DFT results

K2CoI4 [I-42m] by DFT (r2SCAN) -> crystal density 2.62 g/cm³, formation energy ΔE$_{cp}$ relative to the most competing phases 79 meV per atom, cohesive energy of the solid 2.67 eV per atom